Compound & Space group & Functional & Remark & Excess enthalpy over a mechanical mixture of Pnnm Co$_2$N and Pnnm Co$_2$C [meV/atom] \\
\hline
Co$_8$CN$_3$ & C2/m, #12 & OFR2 & doubtful: it includes the strain energy of another functional's geometry & -6.269 \\